Simulation summary

| Formula | Case | Theory | Sn···H separation in the nascent bond [Å] | Mayer bond order of the forming Sn-H bond |
|---|---|---|---|---|
| gas-phase ligand-exchange TS for SiHCl3 + SnCl4 → SiCl4 + SnHCl3 | on the S = 0 spin surface | ωB97X-D3(BJ) | 1.95 | 0.37 |